When BaCaMgTe<sub>3</sub> (space group Pnma) is calculated with r2SCAN, the D<sub>calc</sub> is 4.57 g cm⁻³, the energy above the convex hull of competing phases is 27 meV per atom and the atomisation energy per atom is 3.78 eV atom⁻¹. We ran r²SCAN+U on YTi<sub>2</sub>O<sub>5</sub> (space group Pmn2<sub>1</sub>) and found that its D<sub>calc</sub> is 4.30 g cm⁻³ and its energy above the convex hull of competing phases is 71 meV per atom. When Pb4MgS5 (space group I4/m) is calculated with r2SCAN, the D<sub>calc</sub> is 6.71 g cm⁻³, the energy above the convex hull of competing phases is 40 meV per atom and the atomisation energy per atom is 3.60 eV atom⁻¹. When MgSiAs2 (space group Pna21) is calculated with r2SCAN, the D<sub>calc</sub> is 3.57 g cm⁻³ and the atomisation energy per atom is 3.45 eV atom⁻¹. We ran r2SCAN on Zr<sub>2</sub>NbSe (space group P4/nmm) and found that its D<sub>calc</sub> is 6.87 g cm⁻³, its energy above the convex hull of competing phases is 82 meV per atom, its atomisation energy per atom is 5.80 eV atom⁻¹ and its D(E<sub>F</sub>) is 0.73 per eV per atom. When RbBiF4 (space group Ama2) is calculated with r2SCAN, the D<sub>calc</sub> is 5.20 g cm⁻³, the energy above the convex hull of competing phases is 39 meV per atom and the atomisation energy per atom is 3.83 eV atom⁻¹. In experiments on RbBiF4 (Fm-3m), the density is 6.3 g/cm³. We ran r²SCAN+rVV10 on tin dioxide (space group P4<sub>2</sub>/mmc) and found that its D<sub>calc</sub> is 2.95 g cm⁻³, its energy above the convex hull of competing phases is 862 meV per atom and its atomisation energy per atom is 4.15 eV atom⁻¹. Experimentally, SnO2 (rutile, P42/mnm) has a density of 6.85 g/cm³. Experimentally, SnO2 (tetragonal, P42/mnm) has a cohesive energy of 4.77 eV per atom (atomization enthalpy at 298 K, thermochemical cycle). We ran r²SCAN+rVV10 on BeAl<sub>2</sub>Se<sub>4</sub> (space group Pmn2<sub>1</sub>) and found that its D<sub>calc</sub> is 4.02 g cm⁻³, its energy above the convex hull of competing phases is 5 meV per atom and its atomisation energy per atom is 4.15 eV atom⁻¹. We ran r2SCAN on Sr<sub>2</sub>YN<sub>2</sub> (space group Pmmn) and found that its D<sub>calc</sub> is 4.26 g cm⁻³, its energy above the convex hull of competing phases is 106 meV per atom, its atomisation energy per atom is 4.55 eV atom⁻¹ and its D(E<sub>F</sub>) is 0.16 per eV per atom. When fluorite-type titanium hydride is calculated with r2SCAN, the D<sub>calc</sub> is 3.88 g cm⁻³, the energy above the convex hull of competing phases is -60 meV per atom, the atomisation energy per atom is 3.65 eV atom⁻¹ and the D(E<sub>F</sub>) is 0.50 per eV per atom. In the lab, it shows a density of 3.75 g/cm³ (fcc). In the lab, TiH2 (phase not stated) shows a cohesive energy of 3.59 eV per atom. When ZrCoP (space group Pnma) is calculated with PBEsol, the D<sub>calc</sub> is 7.41 g cm⁻³, the energy above the convex hull of competing phases is -103 meV per atom and the D(E<sub>F</sub>) is 0.15 per eV per atom. We ran r2SCAN on NaSrCaGeN3 (space group C2/c) and found that its D<sub>calc</sub> is 4.19 g cm⁻³, its energy above the convex hull of competing phases is 121 meV per atom and its atomisation energy per atom is 3.90 eV atom⁻¹. We ran r2SCAN on Zr<sub>2</sub>Nb<sub>2</sub>C<sub>3</sub>O (space group R-3m) and found that its D<sub>calc</sub> is 7.32 g cm⁻³, its energy above the convex hull of competing phases is 104 meV per atom, its atomisation energy per atom is 7.52 eV atom⁻¹ and its D(E<sub>F</sub>) is 0.27 per eV per atom. We ran r2SCAN on Pa<sub>2</sub>HfSnN<sub>4</sub> (space group P4/mmm) and found that its D<sub>calc</sub> is 9.78 g cm⁻³, its atomisation energy per atom is 6.66 eV atom⁻¹ and its D(E<sub>F</sub>) is 0.285 per eV per atom. We ran r2SCAN on Be<sub>4</sub>SnAs<sub>11</sub> (space group C2/m) and found that its D<sub>calc</sub> is 4.77 g cm⁻³, its energy above the convex hull of competing phases is 38 meV per atom and its atomisation energy per atom is 3.29 eV atom⁻¹. We ran r2SCAN on PbTiS<sub>3</sub> (space group Pnma) and found that its D<sub>calc</sub> is 5.28 g cm⁻³, its energy above the convex hull of competing phases is 14 meV per atom and its atomisation energy per atom is 4.42 eV atom⁻¹. When PbTiS3 (tetragonal) is measured, the density is 5.74 g/cm³ (calculated from X-ray cell). When LiAlSi (space group F-43m) is calculated with r2SCAN, the D<sub>calc</sub> is 1.99 g cm⁻³, the energy above the convex hull of competing phases is -102 meV per atom and the atomisation energy per atom is 3.53 eV atom⁻¹. We ran r2SCAN on CuIn<sub>2</sub>PSe<sub>2</sub> (space group I-4m2) and found that its D<sub>calc</sub> is 5.34 g cm⁻³, its energy above the convex hull of competing phases is 8 meV per atom and its atomisation energy per atom is 3.35 eV atom⁻¹. We ran r2SCAN on IrSn<sub>2</sub> (space group Fm-3m) and found that its D<sub>calc</sub> is 11.06 g cm⁻³, its energy above the convex hull of competing phases is -45 meV per atom, its atomisation energy per atom is 4.85 eV atom⁻¹ and its D(E<sub>F</sub>) is 0.40 per eV per atom. We ran r2SCAN on MnGeO<sub>4</sub> (space group Cmmm) and found that its D<sub>calc</sub> is 5.72 g cm⁻³, its energy above the convex hull of competing phases is 5 meV per atom and its atomisation energy per atom is 4.99 eV atom⁻¹. When Cu5Al9TiS20 (space group Cm) is calculated with r2SCAN, the D<sub>calc</sub> is 3.40 g cm⁻³, the energy above the convex hull of competing phases is 39 meV per atom, the atomisation energy per atom is 4.31 eV atom⁻¹ and the D(E<sub>F</sub>) is 0.48 per eV per atom. When Hf<sub>2</sub>ZrO<sub>3</sub> (space group P-62m) is calculated with r2SCAN, the D<sub>calc</sub> is 10.95 g cm⁻³, the energy above the convex hull of competing phases is 66 meV per atom and the atomisation energy per atom is 7.30 eV atom⁻¹. When Li2Ni3O5 (space group R-3m) is calculated with r2SCAN, the D<sub>calc</sub> is 5.30 g cm⁻³, the energy above the convex hull of competing phases is 37 meV per atom, the atomisation energy per atom is 4.58 eV atom⁻¹ and the D(E<sub>F</sub>) is 0.32 per eV per atom. We ran HSE06 on Cs<sub>4</sub>HgGa<sub>12</sub>Sb<sub>6</sub>P<sub>4</sub> (space group I-43m) and found that its D<sub>calc</sub> is 5.82 g cm⁻³ and its energy above the convex hull of competing phases is 41 meV per atom.